{"formula": "Pd8TeSe2", "sg": "C2/m", "xc": "r2SCAN", "partial DOS of Pd 4d states at E_F per eV and Pd atom": 0.39, "partial DOS of Te 5s states at E_F per eV and Te atom": 0.096, "partial DOS of Te 5p states at E_F per eV and Te atom": 0.41, "partial DOS of Se 4p states at E_F per eV and Se atom": 0.51}
{"formula": "SrPt3Al5", "sg": "Cmcm", "xc": "r2SCAN", "partial DOS of Sr 4d states at E_F per eV and Sr atom": 0.45, "partial DOS of Pt 5d states at E_F per eV and Pt atom": 0.20, "partial DOS of Al 3p states at E_F per eV and Al atom": 0.32}
{"formula": "yttrium dialuminide (YAl2)", "sg": "P6_3/mmc", "xc": "r2SCAN", "partial DOS of Y 4d states at E_F per eV and Y atom": 1.01, "partial DOS of Al 3p states at E_F per eV and Al atom": 0.30}
{"formula": "Na3MnAs2", "sg": "Ibam", "xc": "r2SCAN", "partial DOS of Mn 3d states at E_F per eV and Mn atom": 0.20, "partial DOS of As 4s states at E_F per eV and As atom": 0.010, "partial DOS of As 4p states at E_F per eV and As atom": 0.48}
{"formula": "W2Ni21B6", "sg": "Fm-3m", "xc": "r2SCAN", "partial DOS of W 5d states at E_F per eV and W atom": 0.78, "partial DOS of Ni 3d states at E_F per eV and Ni atom": 0.53, "partial DOS of B 2p states at E_F per eV and B atom": 0.19}
{"formula": "Ag2BiGeSe4", "sg": "Pmn2_1", "xc": "r2SCAN+rVV10", "partial DOS of Ag 4d states at E_F per eV and Ag atom": 0.019, "partial DOS of Bi 6s states at E_F per eV and Bi atom": 0.014, "partial DOS of Bi 6p states at E_F per eV and Bi atom": 0.77, "partial DOS of Ge 4s states at E_F per eV and Ge atom": 0.14, "partial DOS of Ge 4p states at E_F per eV and Ge atom": 0.083, "partial DOS of Se 4p states at E_F per eV and Se atom": 0.15}
{"formula": "Sc2CoSn2", "sg": "Ibam", "xc": "r2SCAN", "partial DOS of Sc 3d states at E_F per eV and Sc atom": 0.60, "partial DOS of Co 3d states at E_F per eV and Co atom": 0.44, "partial DOS of Sn 5s states at E_F per eV and Sn atom": 0.015, "partial DOS of Sn 5p states at E_F per eV and Sn atom": 0.28}
{"formula": "CePu2O4", "sg": "Fd-3m", "xc": "r2SCAN+U", "partial DOS of Ce 5d states at E_F per eV and Ce atom": 0.28, "partial DOS of Ce 4f states at E_F per eV and Ce atom": 0.44, "partial DOS of Pu 6d states at E_F per eV and Pu atom": 0.33, "partial DOS of Pu 5f states at E_F per eV and Pu atom": 0.85, "partial DOS of O 2p states at E_F per eV and O atom": 0.023}
{"formula": "Rh4AgGa5", "sg": "P4/mmm", "xc": "r2SCAN", "partial DOS of Rh 4d states at E_F per eV and Rh atom": 0.45, "partial DOS of Ag 4d states at E_F per eV and Ag atom": 0.051, "partial DOS of Ga 4s states at E_F per eV and Ga atom": 0.085, "partial DOS of Ga 4p states at E_F per eV and Ga atom": 0.17}
{"formula": "Ca2Pt2Sb", "sg": "C2/c", "xc": "r2SCAN", "partial DOS of Ca 3d states at E_F per eV and Ca atom": 0.24, "partial DOS of Pt 5d states at E_F per eV and Pt atom": 0.30, "partial DOS of Sb 5s states at E_F per eV and Sb atom": 0.018, "partial DOS of Sb 5p states at E_F per eV and Sb atom": 0.53}
{"formula": "CaGa4Al2", "sg": "Cmcm", "xc": "r2SCAN", "partial DOS of Ca 3d states at E_F per eV and Ca atom": 0.50, "partial DOS of Ga 4s states at E_F per eV and Ga atom": 0.045, "partial DOS of Ga 4p states at E_F per eV and Ga atom": 0.20, "partial DOS of Al 3p states at E_F per eV and Al atom": 0.22}
{"formula": "W2RhPt", "sg": "Pmm2", "xc": "r2SCAN", "partial DOS of W 5d states at E_F per eV and W atom": 0.53, "partial DOS of Rh 4d states at E_F per eV and Rh atom": 0.35, "partial DOS of Pt 5d states at E_F per eV and Pt atom": 0.22}
{"formula": "Ti5Au", "sg": "Cmmm", "xc": "r2SCAN", "partial DOS of Ti 3d states at E_F per eV and Ti atom": 0.55, "partial DOS of Au 5d states at E_F per eV and Au atom": 0.070}
{"formula": "TiPd3In2", "sg": "P4/mmm", "xc": "r2SCAN", "partial DOS of Ti 3d states at E_F per eV and Ti atom": 0.69, "partial DOS of Pd 4d states at E_F per eV and Pd atom": 0.12, "partial DOS of In 5s states at E_F per eV and In atom": 0.046, "partial DOS of In 5p states at E_F per eV and In atom": 0.24}
{"formula": "HfCuAl5", "sg": "P4/mmm", "xc": "r2SCAN", "partial DOS of Hf 5d states at E_F per eV and Hf atom": 0.85, "partial DOS of Cu 3d states at E_F per eV and Cu atom": 0.14, "partial DOS of Al 3p states at E_F per eV and Al atom": 0.25}
{"formula": "Zr2CO", "sg": "C2/c", "xc": "r2SCAN", "partial DOS of Zr 4d states at E_F per eV and Zr atom": 0.49, "partial DOS of C 2p states at E_F per eV and C atom": 0.080, "partial DOS of O 2p states at E_F per eV and O atom": 0.078}
{"formula": "Dy2Rh3Ge5", "sg": "Ibam", "xc": "r2SCAN", "partial DOS of Dy 5d states at E_F per eV and Dy atom": 0.47, "partial DOS of Rh 4d states at E_F per eV and Rh atom": 0.58, "partial DOS of Ge 4s states at E_F per eV and Ge atom": 0.044, "partial DOS of Ge 4p states at E_F per eV and Ge atom": 0.27}
{"formula": "La3Pd7Ag2", "sg": "R-3m", "xc": "r2SCAN", "partial DOS of La 5d states at E_F per eV and La atom": 0.66, "partial DOS of La 4f states at E_F per eV and La atom": 0.078, "partial DOS of Pd 4d states at E_F per eV and Pd atom": 0.18, "partial DOS of Ag 4d states at E_F per eV and Ag atom": 0.045}
{"formula": "Tl2PaPuS4", "sg": "P2/m", "xc": "r2SCAN+rVV10", "partial DOS of Tl 6s states at E_F per eV and Tl atom": 0.001, "partial DOS of Tl 6p states at E_F per eV and Tl atom": 0.032, "partial DOS of Pa 6d states at E_F per eV and Pa atom": 0.30, "partial DOS of Pa 5f states at E_F per eV and Pa atom": 0.72, "partial DOS of Pu 6d states at E_F per eV and Pu atom": 0.15, "partial DOS of Pu 5f states at E_F per eV and Pu atom": 0.96}
{"formula": "Mg3Mn4S8", "sg": "C2/m", "xc": "r2SCAN", "partial DOS of Mn 3d states at E_F per eV and Mn atom": 0.21, "partial DOS of S 3p states at E_F per eV and S atom": 0.20}
{"formula": "LaPdAgAu", "sg": "R3m", "xc": "r2SCAN", "partial DOS of La 5d states at E_F per eV and La atom": 0.67, "partial DOS of La 4f states at E_F per eV and La atom": 0.056, "partial DOS of Pd 4d states at E_F per eV and Pd atom": 0.13, "partial DOS of Ag 4d states at E_F per eV and Ag atom": 0.045, "partial DOS of Au 5d states at E_F per eV and Au atom": 0.053}
{"formula": "Ag7SeF5", "sg": "Cmcm", "xc": "r2SCAN", "partial DOS of Ag 4d states at E_F per eV and Ag atom": 0.008, "partial DOS of Se 4p states at E_F per eV and Se atom": 0.11, "partial DOS of F 2p states at E_F per eV and F atom": 0.001}
{"formula": "ScHfRu2", "sg": "P4/mmm", "xc": "r2SCAN", "partial DOS of Sc 3d states at E_F per eV and Sc atom": 0.31, "partial DOS of Hf 5d states at E_F per eV and Hf atom": 0.34, "partial DOS of Ru 4d states at E_F per eV and Ru atom": 0.26}
{"formula": "Ta2VC2", "sg": "C2/m", "xc": "r2SCAN", "partial DOS of Ta 5d states at E_F per eV and Ta atom": 0.40, "partial DOS of V 3d states at E_F per eV and V atom": 0.92, "partial DOS of C 2p states at E_F per eV and C atom": 0.082}
{"formula": "ZrAg2Zn", "sg": "P4mm", "xc": "r2SCAN", "partial DOS of Zr 4d states at E_F per eV and Zr atom": 1.82, "partial DOS of Ag 4d states at E_F per eV and Ag atom": 0.064, "partial DOS of Zn 3d states at E_F per eV and Zn atom": 0.021}
{"formula": "Gd2Sc2Tl2O", "sg": "I4/mmm", "xc": "r2SCAN", "partial DOS of Gd 5d states at E_F per eV and Gd atom": 0.40, "partial DOS of Gd 4f states at E_F per eV and Gd atom": 0.021, "partial DOS of Sc 3d states at E_F per eV and Sc atom": 0.12, "partial DOS of Tl 6s states at E_F per eV and Tl atom": 0.005, "partial DOS of Tl 6p states at E_F per eV and Tl atom": 0.18, "partial DOS of O 2p states at E_F per eV and O atom": 0.016}
{"formula": "Na2BaVSe4", "sg": "I-42m", "xc": "r2SCAN+rVV10", "partial DOS of Ba 5d states at E_F per eV and Ba atom": 0.062, "partial DOS of V 3d states at E_F per eV and V atom": 1.03, "partial DOS of Se 4p states at E_F per eV and Se atom": 0.12}
{"formula": "Y4ZnC2S", "sg": "P-6m2", "xc": "r2SCAN", "partial DOS of Y 4d states at E_F per eV and Y atom": 0.19, "partial DOS of Zn 3d states at E_F per eV and Zn atom": 0.004, "partial DOS of C 2p states at E_F per eV and C atom": 0.021, "partial DOS of S 3p states at E_F per eV and S atom": 0.005}
{"formula": "Ca2MgRh4Ga3", "sg": "P-4m2", "xc": "r2SCAN", "partial DOS of Ca 3d states at E_F per eV and Ca atom": 0.15, "partial DOS of Rh 4d states at E_F per eV and Rh atom": 0.31, "partial DOS of Ga 4s states at E_F per eV and Ga atom": 0.056, "partial DOS of Ga 4p states at E_F per eV and Ga atom": 0.31}
{"formula": "La2ZnGe2", "sg": "C2/m", "xc": "r2SCAN", "partial DOS of La 5d states at E_F per eV and La atom": 0.76, "partial DOS of La 4f states at E_F per eV and La atom": 0.061, "partial DOS of Zn 3d states at E_F per eV and Zn atom": 0.009, "partial DOS of Ge 4s states at E_F per eV and Ge atom": 0.009, "partial DOS of Ge 4p states at E_F per eV and Ge atom": 0.13}
{"formula": "FeNi2Rh3", "sg": "Cmmm", "xc": "r2SCAN", "partial DOS of Fe 3d states at E_F per eV and Fe atom": 0.43, "partial DOS of Ni 3d states at E_F per eV and Ni atom": 0.79, "partial DOS of Rh 4d states at E_F per eV and Rh atom": 0.81}
{"formula": "Sc2Ni2Pd", "sg": "P4/mbm", "xc": "r2SCAN", "partial DOS of Sc 3d states at E_F per eV and Sc atom": 0.52, "partial DOS of Ni 3d states at E_F per eV and Ni atom": 0.34, "partial DOS of Pd 4d states at E_F per eV and Pd atom": 0.17}